First-principles data

At the r2SCAN meta-GGA level, Ca2O6SbY (space group Pc) shows a rms displacement along one axis at 0 K (Ca) of 0.047 Å, a rms displacement along one axis at 0 K (Y) of 0.038 Å, a rms displacement along one axis at 0 K (Sb) of 0.029 Å and a rms displacement along one axis at 0 K (O) of 0.059 Å.
According to r2SCAN meta-GGA, chalcopyrite CuAlS2 (space group I-42d) has a rms displacement along one axis at 298 K (Cu) of 0.119 Å, a rms displacement along one axis at 298 K (Al) of 0.088 Å and a rms displacement along one axis at 298 K (S) of 0.087 Å.